DFT results

With DFT (r2SCAN), we obtain for a substitutional Zn impurity at the Ga site (site 2 of 3) in Ga₄PtRh₃Sr₂ [P-4m2, tetragonal] (1 out of 16) a lattice constant a of 4.322 Å, a c-axis lattice parameter of 10.20 Å, a mean distance between the dopant and its 4 nearest neighbours of 2.532 Å and a volume change per atom of -0.091 %.
Calculations on a neutral vacant As site (next to 4 In) in ordered In₀.₆Al₀.₄As [I-4m2, tetragonal] (30 atoms/cell) with DFT (r2SCAN) yield a mean radial shift ⟨Δr⟩ of the defect's first neighbours (negative if inward) of -0.293 Å and a largest displacement of a host atom of 0.481 Å.
Calculations on AgScSe₂(10-10) [P-3m1, trigonal] (thickness t = 10.0 Å) with hybrid DFT (HSE06) yield an E_surf of 0.53 J/m2.
Calculations on a (010) film of TiTaO4 (about 11 Å thick (on the ordered crystal's own axes), with S for the outermost O) with DFT (r2SCAN) yield a net magnetization of 0.17 μB/atom.